Simulation summary

According to r2SCAN meta-GGA, rhombohedral H2TaNbO6 [R-3] has a min. optical phonon freq. at Γ (imag. as negative) of -1530 cm^-1, an average high-frequency dielectric constant of 6.527, a n_avg (long-wavelength limit, mean over directions) of 2.555 and a signed birefringence (n_ε − n_ω) of -0.024.
At the SevenNet-l3i5 (machine-learned potential) level, tetragonal CaPd2As2 [I4/mmm] ((001) in-plane biaxial strain of +1%) shows a min. optical phonon freq. at Γ (imag. as negative) of -26.43 cm^-1.
According to MACE-MPA-0 (machine-learned potential), SnPb3Ge4 [Pmm2] has a min. optical phonon freq. at Γ (imag. as negative) of 28.05 cm^-1.
According to MACE-MPA-0 (machine-learned potential), Co2NiCu3 [P-3m1] has a min. optical phonon freq. at Γ (imag. as negative) of 60.86 cm^-1.
At the MACE-MPA-0 (machine-learned potential) level, ScAgTi2O6 [I-42m] shows a min. optical phonon freq. at Γ (imag. as negative) of -234.0 cm^-1.
According to r2SCAN+D3(BJ), tetragonal AgI [P4/nmm] has a min. optical phonon freq. at Γ (imag. as negative) of 29.84 cm^-1.
At the DFT (PBE) level, trigonal AgAlTe2 [P-3m1] shows a min. optical phonon freq. at Γ (imag. as negative) of 43.63 cm^-1.
At the PET-OMat-S (machine-learned potential) level, cubic ReMn2Si [Fm-3m] shows a min. optical phonon freq. at Γ (imag. as negative) of 185.5 cm^-1.
According to SCAN, trigonal GaAlAsSb [P3m1] has a min. optical phonon freq. at Γ (imag. as negative) of 72.24 cm^-1.
According to rigid-ion Morse (force field), trigonal BaSrCaMgGe2O8 [P3m1] has a min. optical phonon freq. at Γ (imag. as negative) of -166.6 cm^-1.
At the MACE-MPA-0 (machine-learned potential) level, cubic CaTiO3 [Pm-3m] shows a min. optical phonon freq. at Γ (imag. as negative) of -129.3 cm^-1.
At the MACE-MPA-0 (machine-learned potential) level, Hf2MoSi6 [I4/mmm] shows a min. optical phonon freq. at Γ (imag. as negative) of 76.30 cm^-1.